Simulation summary

Sr₆AgPt (space group P3, No. 143) / GGA-PBEsol / volume 42.8 Å³ per atom